First-principles data

Compound; Symmetry; Theory; Result
Na2BaWF8; P-1; r2SCAN+U; volume 15.9 Å³/atom
Cu2PdF6; C2/c; r2SCAN; bulk modulus 26 GPa
Y2SnSe4; Fd-3m; r2SCAN+rVV10; distance to the next valence band 0.00 eV
RuIr3; I4/mmm; r2SCAN; "states at the Fermi level per eV per atom of its element (Ru 4d) 0.94; states at the Fermi level per eV per atom of its element (Ir 5d) 0.73"
SnSiSe3; P-31m; HSE06; calculated band gap with spin-orbit coupling 0.00 eV
C15H17N5O2; P-1; r2SCAN+rVV10; "mean Bader basin volume (C) 9.0 Å³; mean Bader basin volume (H) 6.6 Å³; mean Bader basin volume (O) 15.1 Å³; mean Bader basin volume (N) 12.9 Å³"
Gd2Cr2C3; C2/m; r2SCAN; band centre from the Fermi level (filled shells, C 2p) -3.53 eV
MnZr4Te8; C2/m; r2SCAN+rVV10; states at Fermi level with spin-orbit coupling 0.35 per eV per atom